Computed values

In5Ta5O4(CN2)F20 (Pm), no spin
functional: HSE06
calculated E$_g$^dir: 4.26 eV
calculated density: 4.35 g/cm³

TbReCo intermetallic (Imma, #74), (101) face
functional: r2SCAN
E$_{surf}$: 1.75 J/m²

indium gallium nitride InGa$_2$N$_3$ (Cmc2$_1$, #36)
functional: r²SCAN+rVV10
B$_0$: 178 GPa

rubidium silver oxide Rb$_{11}$Ag$_3$O$_5$ (R3m, #160), wavelength: 633, thickness: 10
functional: r²SCAN, for the best-conducting or the mean polarisation
lowest plasmon energy ħω_p (highest-conductivity or averaged polarization): 1.83 eV

ZrSn2O6 (Cmmm)
functional: DD-r²SCANH with spin-orbit coupling
calculated E$_{gap}$: 4.35 eV

GeO2 (I41/amd)
functional: PBEsol
calculated density: 5.51 g/cm³
energy above the convex hull of competing phases: 72 meV per atom
observed: GeO2 (amorphous): density 3.647 g/cm³

Sn$_2$GeTe$_3$ (Pnma, #62)
functional: r2SCAN
shear modulus: 12 GPa
elastic modulus: 30 GPa

indium gallium aluminum nitride InGa$_{12}$AlN$_{14}$ (Pmc2$_1$, #26)
functional: r2SCAN
cell volume per atom: 11.6 A^3/atom

HfGe$_2$N$_4$ (P4$_1$22, #91)
functional: HSE06
cell volume per atom: 11.0 A^3/atom

iron cobalt silicide Fe$_3$CoSi$_4$ (P1, #1)
functional: r2SCAN
net magnetization: 0.39 μB/atom

CsLiBe$_2$I$_4$Br$_2$ (P1, #1)
functional: r²SCAN+rVV10
ΔH$_f$: -1.17 eV atom⁻¹

lutetium zinc hafnium fluoride LuZn$_3$Hf$_3$F$_{21}$ (P42$_1$2, #90)
functional: PBE0, of the electrons alone, at long wavelengths
Δn: 0.001
RI: 1.407

MgBeMn$_2$Al$_4$Mo$_3$O$_{16}$ (P3m1, #156), temperature: 300
functional: Boltzmann equation in the hybrid HSE06
average phonon broadening relative to mode frequency at 300 K from the BTE with the HSE06 hybrid functional: 0.98 %
relative weight of the Wigner coherence term in κ$_{lat}$ at 300 K (BTE with the HSE06 hybrid functional): 3.79 %

zavaritskite (BiOF)
functional: r²SCAN+rVV10
calculated density: 9.45 g/cm³
energy above the convex hull of competing phases: -33 meV per atom
cohesive energy E$_c$: 4.11 eV atom⁻¹
observed: density 9 g/cm³ (zavaritskite, measured specific gravity)

Na4Au2O (P4/nmm), spin-orbit: if heavy
functional: the Boltzmann equation for a metal (r²SCAN, scaled by Ziman's formula, with PBEsol's spin-orbit correction)
phonon-limited resistivity at 77 K from the Ziman formula (r2SCAN, including any spin-orbit correction): 2.27 μΩ-cm

Sc$_6$OsCu$_5$ intermetallic (Immm, #71)
functional: r2SCAN
ΔH$_f$: -0.32 eV atom⁻¹